formula, symmetry, case, functional, remark, result
4H-SiC, P63mc, "B on C's site next to interstitial F, 4H polytype, charge +1, spin 1/2, on the quasi-cubic site of C, about Cs symmetry, nucleus: C with 4 Si at 1.89 to 1.90 Å, 3.05 Å from the atom with the most spin, mean of 2 alike", HSE, -, ¹³C Fermi contact term a 12.5 MHz; anisotropic ¹³C HFC A_aniso (A∥ = A_iso + 2A_aniso) 5.16 MHz; site spin magnetisation (Voronoi-cell integration) 0.047 electrons; Ns↑ − Ns↓ in the atom's PAW sphere 0.003 electrons; integrated p spin density inside the atomic PAW sphere 0.028 electrons
"cleavage of hydrogen from surface-bound CH2CHCHCHCCH, with CHCHCHCHCCH and H both staying adsorbed, on θ-CuAl2(001) terminated by aluminum", -, -, RPBE//rev-vdW-DF2, -, "ETS − EIS, with the adsorbed reactant as initial state 1.37 eV; TS energy vs. gas-phase reactant -0.52 eV"
the gas-phase dissociative ionization e⁻ + SbF2Cl → SbFCl + F⁺ + 2 e⁻, -, -, B2GP-PLYP-D3(BJ)//ωB97X-D3(BJ), not checked against measurements, thermodynamic energy threshold E_thr at 0 K 22.13 eV
a-In–Ga–Zn–O with cation ratio In:Ga:Zn = 2:3:1, -, "O atom (bonded to 2 Ga; 3.45 Å from the defect) at an O vacancy holding one H (charge -1; as H on metal; the missing O was bonded to 1 In, 2 Ga and 1 Zn; nearest metals Zn at 1.5 Å, Ga at 1.8 Å, Ga at 2.1 Å, Zn at 2.6 Å and In at 3.6 Å)", r²SCAN, "not checked against measurements; a learned potential made the glass; metals trap two of the electrons, and in HSE06 such forms are almost never as stable as charge +1; without the cell's charged background, about 0.2 eV higher per unit of positive charge; with the core hole its sign may differ", "O 1s binding energy shift in the initial-state approximation, relative to the O mean in the pristine film -0.59 eV; initial-state oxygen 1s core-electron binding energy minus that of the same atom without the defect 0.13 eV"
CuAu-ordered GaAlAs2, P-4m2, "interstitial Ta, an ordered alloy", r²SCAN with HSE06 band edges, a lower state may be missing, "zero-phonon energy for electron capture at a centre of charge +2 0.99 eV; relaxation energy for electron capture in charge state +2 0.16 eV; average phonon energy ⟨ħω⟩ for electron trapping at a defect of charge +2 26 meV; Huang–Rhys factor S (lower bound, electron capture, q = +2) 6.0; classical barrier for electron capture by multiphonon emission at a center of charge +2 1.12 eV; emission FWHM at 300 K for electron capture in charge state +2 0.22 eV"
reduced-density amorphous InGaZnO4 (ρ = 5.53 g cm⁻³), -, "O atom (neighbours Ga at 1.84 Å (which has 3 O), Zn at 1.95 Å (4 O), In at 2.16 Å (6 O); 3.06 Å from the defect) at an O vacancy (charge 0; the missing O was bonded to 1 In, 2 Ga and 1 Zn; nearest metals Ga at 1.7 Å, Zn at 1.8 Å, In at 2.4 Å, Ga at 2.5 Å and Ga at 3.4 Å)", LAK ΔSCF on r²SCAN geometries, not checked against measurements; a learned potential made the glass, ΔEB(O 1s) with respect to the pristine-film O average -1.06 eV
amorphous Si3N4 surface with 4.3 NH2 nm⁻² and 4.3 NH nm⁻², -, "inhibitor layer of butanethiol (bound by BuSH + NH2* → C4H9S* + NH3), 1.16 nm² of surface per supercell", optB88-vdW//r²SCAN+rVV10, r2SCAN+rVV10 missed its lab check on layers' densities and losses; one patch of a glass that a learned potential made; the slab has a lower form; this layer may not form, maximum coverage before sites run out or added molecules gain over 0.5 eV less than the first 3.4 molecules per nm²
NiCp2 adsorbed on Ni/Si-terminated NiSi(010) (axes b < a < c), -, -, optB88-vdW//rev-vdW-DF2, the same calculation in rev-vdW-DF2 missed its lab check on binding energies, harmonic Gibbs free energy of adsorption at 10 Pa and 200 °C -0.59 eV; harmonic Gibbs free energy of adsorption at 10 Pa and 300 °C -0.29 eV; harmonic Gibbs free energy of adsorption at 10 Pa and 400 °C 0.01 eV
SbOCl2 + Cl⁻ channel of DEA to gaseous SbOCl3, -, -, ωB97M-V//ωB97X-D3(BJ), not checked against measurements, thermodynamic energy threshold E_thr at 0 K -1.01 eV
gaseous Zn(SiH3)2⁻, -, "doublet, anion of: bis(silyl)zinc", ωB97X-D3(BJ), -, distance between the central Zn atom and a coordinating Si atom 2.433 Å; ∠Si–Zn–Si 132 degrees
the reaction HCN* → CH* + N* on Si-terminated Mo3Si(110), -, -, r²SCAN+rVV10//rev-vdW-DF2, the same calculation in rev-vdW-DF2 missed its lab check, "ETS − EIS, with the adsorbed reactant as initial state 0.96 eV; TS energy vs. gas-phase reactant -0.63 eV"
a-SiO2 (4.1 OH/nm²), -, "methoxo(methyl)bis(methylcyclopentadienyl)hafnium adsorbed on a full inhibitor layer of acetic acid (bound by AcOH + OH* → C2H3O2* + H2O; 3.4 per nm²), less one molecule per cell,, A = 1.45 nm², P = 10 Pa", transition-state theory on HSE06-D3(BJ)//r²SCAN+rVV10, not checked against measurements; one patch of a glass that a learned potential made; the slab has a lower form; with estimated vibrations, "base-10 logarithm of the equilibrium fractional coverage of the intact adsorbate at 250 °C, without reactions -5.1"